Simulation summary

| compound | symmetry | case | theory | remark | substitution energy [eV] |
|---|---|---|---|---|---|
| Ga$_{2}$AlAsSb$_{2}$ | Pm | zinc at the gallium position (Zn$_{Ga}$) (site 1 of 4), 1 of 8 replaced | r2SCAN+D3(BJ)-ATM | - | 0.58 |
| AgCu3Zn4 | P4/mmm | Cd substituting for Cu (site 3 of 3), 1 in 12 | DFT (r2SCAN) | - | 0.83 |
| rock-salt ZrC | Fm-3m | Cd substituting for Zr, 1 in 16 | optB88-vdW | doubtful: it includes the strain energy of another functional's geometry | 6.65 |
| TiMo$_{3}$Se$_{6}$Te$_{2}$ | Imm2 | arsenic at the selenium position (As$_{Se}$) (next to 3 Mo), 1 of 12 replaced | r2SCAN+D3(BJ) | - | 1.47 |
| 4Ha-NbSe$_{2}$ | - | cadmium at the niobium position (Cd$_{Nb}$) (site 3 of 3), 1 of 12 replaced | r2SCAN+D3(BJ) | - | 3.30 |
| Ti2Sn | P63/mmc | Nb substituting for Ti (14-fold site), 1 in 24 | DFT (r2SCAN) | - | 0.16 |
| Cd3SSeTe | Cc | Bi substituting for Te, 1 in 6 | hybrid DFT (HSE06) | doubtful: it includes the strain energy of another functional's geometry | 2.30 |
| K$_{3}$PdH$_{5}$ | P4/mbm | barium at the potassium position (Ba$_{K}$) (10-fold site), 1 of 12 replaced | WC | doubtful: it includes the strain energy of another functional's geometry | -0.27 |
| BaCuSi | P2$_{1}$3 | yttrium at the barium position (Y$_{Ba}$), 1 of 8 replaced | hybrid DFT (HSE06) | - | -0.32 |
| SrPd$_{4}$Ag | F$\bar{4}$3m | calcium at the strontium position (Ca$_{Sr}$), 1 of 4 replaced | r2SCAN+SOC | - | -0.28 |
| Sc$_{4}$Ru$_{2}$GaSn | R$\bar{3}$m | arsenic at the tin position (As$_{Sn}$), 1 of 4 replaced | DFT (r2SCAN) | - | -0.77 |
| Ti$_{2}$PdSi$_{2}$ | C2/m | arsenic at the silicon position (As$_{Si}$) (next to 3 Pd, 1 Si and 5 Ti), 1 of 12 replaced | r2SCAN+SOC | - | 0.46 |
| Ge$_{8}$SiC | Imm2 | aluminum at the silicon position (Al$_{Si}$), 1 of 5 replaced | DFT (r2SCAN) | - | 0.29 |
| Mg2CdZn2Te5 | I-4m2 | Cu substituting for Mg, 1 in 10 | DFT (LDA) | doubtful: it includes the strain energy of another functional's geometry | 2.22 |
| Cs2GeSe4 | C2/m | Rb substituting for Cs (site 2 of 2), 1 in 12 | PBEsol+D3(BJ) | doubtful: it includes the strain energy of another functional's geometry | 0.18 |
| PtS | P42/mmc | In substituting for Pt, 1 in 16 | hybrid DFT (HSE06) | doubtful: it includes the strain energy of another functional's geometry | 0.96 |